DFT-HSE06 run on NbFeIrAl (space group F-43m), (110) surface, film 6.4 angstroms in thickness finished: density of electronic states g(E) within roughly 0.2 eV on either side of the Fermi level = 0.395 states/eV per atom, spin polarization ratio near the Fermi energy = -9.56 %, max. atomic spin moment m_s = 2.874 Bohr magnetons
DFT-r2SCAN run on InGaAsSb (space group P4mm), (110) surface, film 13.4 angstroms in thickness finished: density of electronic states g(E) within roughly 0.2 eV on either side of the Fermi level = 0.344 states/eV per atom
DFT-r2SCAN run on Hf2Ti3CN4 (space group I4mm) finished: density of electronic states g(E) within roughly 0.2 eV on either side of the Fermi level = 0.372 states/eV per atom
DFT-PBEsol run on Cs2UI6 (space group P-3m1), (10-10) surface, film 7.1 angstroms in thickness (remark: doubtful) finished: density of electronic states g(E) within roughly 0.2 eV on either side of the Fermi level = 1.229 states/eV per atom, spin polarization ratio near the Fermi energy = 100 %
DFT (LDA) run on Pt2CuIn4 (space group R-3m), (11-20) surface, 6.4 Å film finished: density of electronic states g(E) within roughly 0.2 eV on either side of the Fermi level = 0.519 states/eV per atom
DFT-r2SCAN run on FePt2Ni6 (space group C2/m), (001) surface, film 14.4 angstroms in thickness finished: density of electronic states g(E) within roughly 0.2 eV on either side of the Fermi level = 0.893 states/eV per atom, spin polarization ratio near the Fermi energy = -68.44 %, max. atomic spin moment m_s = 3.201 Bohr magnetons
r2SCAN+SOC run on Ta2Nb (space group I4/mmm) finished: density of electronic states g(E) within roughly 0.2 eV on either side of the Fermi level = 1.360 states/eV per atom, mean Fermi speed = 4.784 10⁵ m/s
DFT-r2SCAN run on Nb6C5N (space group P-31m), (10-10) surface, 4.6 Å film finished: density of electronic states g(E) within roughly 0.2 eV on either side of the Fermi level = 0.899 states/eV per atom
DFT-r2SCAN run on HfTe (space group P4/nmm) finished: density of electronic states g(E) within roughly 0.2 eV on either side of the Fermi level = 0.557 states/eV per atom, mean Fermi speed = 3.513 10⁵ m/s
DFT-PBEsol run on Sc2N, (001) film, about 7 Å thick finished: density of electronic states g(E) within roughly 0.2 eV on either side of the Fermi level = 1.127 states/eV per atom
DFT-r2SCAN run on Te (space group Pm-3m), (001) surface, film 16.2 angstroms in thickness finished: density of electronic states g(E) within roughly 0.2 eV on either side of the Fermi level = 0.608 states/eV per atom
DFT-HSE06 run on RhPdAs, (100) film, ~8 Å thick, indexed on the ordered crystal's axes finished: density of electronic states g(E) within roughly 0.2 eV on either side of the Fermi level = 0.385 states/eV per atom
DFT-PBEsol run on ZrPdNiSn (space group F-43m), (110) surface, film 6.8 angstroms in thickness finished: density of electronic states g(E) within roughly 0.2 eV on either side of the Fermi level = 0.821 states/eV per atom
PBEsol+SOC run on TiMnRuAl (space group F-43m) finished: density of electronic states g(E) within roughly 0.2 eV on either side of the Fermi level = 1.012 states/eV per atom, max. atomic spin moment m_s = 1.986 Bohr magnetons, maximum absolute m_orb over all atomic sites = 0.073 Bohr magnetons
rev-vdW-DF2 run on IrRhZnGa (space group F-43m), (110) surface, film 8.5 angstroms in thickness (remark: doubtful) finished: density of electronic states g(E) within roughly 0.2 eV on either side of the Fermi level = 0.556 states/eV per atom
DFT-r2SCAN run on Ta2WMn (space group Fm-3m), (110) surface, film 6.6 angstroms in thickness finished: density of electronic states g(E) within roughly 0.2 eV on either side of the Fermi level = 0.927 states/eV per atom, spin polarization ratio near the Fermi energy = -13.79 %, max. atomic spin moment m_s = 3.621 Bohr magnetons
OFR2 run on ZrNbSn (space group I4/mmm) finished: density of electronic states g(E) within roughly 0.2 eV on either side of the Fermi level = 0.569 states/eV per atom
r2SCAN+SOC run on WTi3C4 (space group I4/mmm), (100) surface, film 4.3 angstroms in thickness (remark: doubtful) finished: density of electronic states g(E) within roughly 0.2 eV on either side of the Fermi level = 0.367 states/eV per atom
vdW-DF3-opt2 run on Ru5Pt2 (space group Immm) finished: density of electronic states g(E) within roughly 0.2 eV on either side of the Fermi level = 1.052 states/eV per atom
BEEF-vdW run on Ag2SbF8 (space group C2/m), (100) surface, film 10.0 angstroms in thickness finished: density of electronic states g(E) within roughly 0.2 eV on either side of the Fermi level = 0.305 states/eV per atom
N12 run on LaPd4In2, (101) film, about 9 Å thick, orientation given in the ordered crystal's axes, with cadmium in place of the outermost indium finished: density of electronic states g(E) within roughly 0.2 eV on either side of the Fermi level = 0.558 states/eV per atom
DFT (LDA) run on tetragonal MoO2, (101) surface, film 7.8 angstroms in thickness finished: density of electronic states g(E) within roughly 0.2 eV on either side of the Fermi level = 0.768 states/eV per atom, max. atomic spin moment m_s = 0.003 Bohr magnetons
DFT-HSE06 run on CaFeNiSi2 (space group I-4m2) finished: density of electronic states g(E) within roughly 0.2 eV on either side of the Fermi level = 0.248 states/eV per atom
DFT-HSE06 run on HfNbPd, (100) film, about 8 Å thick, orientation given in the ordered crystal's axes, with silver in place of the outermost palladium finished: density of electronic states g(E) within roughly 0.2 eV on either side of the Fermi level = 0.550 states/eV per atom